First-principles data

Q: What does PBE+D3(BJ) give for AlB3N4 (No. 187) (under 8 GPa pressure)?
A: The ΔV/V_0 is -14.49 %.

Q: What does DFT-PBEsol give for HfO6Pb2Sn (No. 123) (under 4 GPa pressure)?
A: The ΔV/V_0 is -2.176 %.

Task: estimate the DFT-PBEsol result for O6Sr2TiZr (No. 123) (under 6 GPa pressure).
Answer: ΔV/V_0 -3.210 %

Q: What does DFT-r2SCAN give for N5Nb3Ta2 (No. 166) (under 10 GPa pressure)?
A: The ΔV/V_0 is -2.837 %.

Q: What does DFT-PBE give for Li2MgO7Sb2 (No. 139) (under 12 GPa pressure)?
A: The ΔV/V_0 is -10.90 %.

Task: estimate the DFT-PBEsol result for As2BiMg3P (No. 187) (under 0.5 GPa pressure).
Answer: ΔV/V_0 -1.117 %

Q: What does PBE+D3(BJ) give for YVN2Br2 (R3m) (at 1.5 GPa)?
A: The ΔV/V_0 is -3.187 %.

Task: estimate the DFT-PBEsol result for Ti2WMoAl12 (I4/mmm) (at 3 GPa).
Answer: ΔV/V_0 -2.170 %

Q: What does DFT-PBEsol give for HfS8SnZr2 (No. 82) (under 2 GPa pressure)?
A: The ΔV/V_0 is -1.889 %.

Task: estimate the DFT-PBE result for Sr2RhO4 (I4/mmm) (at 9 GPa).
Answer: ΔV/V_0 -6.039 %

Q: What does DFT-PBEsol give for O4TaY (No. 115) (under 7.5 GPa pressure)?
A: The ΔV/V_0 is -3.623 %.

Q: What does DFT-PBEsol give for AgP2Ta (No. 166) (under 2.5 GPa pressure)?
A: The ΔV/V_0 is -2.294 %.

Task: estimate the r2SCAN+D3(BJ) result for B6N5P (P-6m2) (at 8 GPa).
Answer: ΔV/V_0 -12.92 %

Task: estimate the DFT-PBE result for C5Ta4Zr (No. 166) (under 15 GPa pressure).
Answer: ΔV/V_0 -4.415 %

Q: What does DFT-PBEsol give for Ge2Ni7Si2 (No. 156) (under 6 GPa pressure)?
A: The ΔV/V_0 is -2.880 %.

Q: What does DFT-r2SCAN give for AlBi2O6Sc (No. 123) (under 4 GPa pressure)?
A: The ΔV/V_0 is -2.072 %.

Task: estimate the DFT-PBEsol result for alpha-Hf (under 4.5 GPa pressure).
Answer: ΔV/V_0 -3.614 %

Task: estimate the DFT-PBE result for TiNb4C2N3 (R-3m) (at 7.5 GPa).
Answer: ΔV/V_0 -2.414 %

Task: estimate the DFT-PBE result for CSiTaZr (No. 160) (under 4 GPa pressure).
Answer: ΔV/V_0 -2.184 %

Q: What does DFT-PBEsol give for GaInO3 (No. 148) (under 8 GPa pressure)?
A: The ΔV/V_0 is -3.845 %.

Task: estimate the DFT-PBEsol result for hexagonal O3W (No. 191) (under 1.5 GPa pressure).
Answer: ΔV/V_0 -0.794 %

Q: What does DFT-PBEsol give for ZrPCl (P-4m2) (at 2 GPa)?
A: The ΔV/V_0 is -2.196 %.

Q: What does rev-vdW-DF2 give for NbReS4 (No. 187) (under 1 GPa pressure)?
A: The ΔV/V_0 is -1.960 %.

Q: What does DFT (LDA) give for Cd2SSe (No. 123) (under 4 GPa pressure)?
A: The ΔV/V_0 is -4.161 %.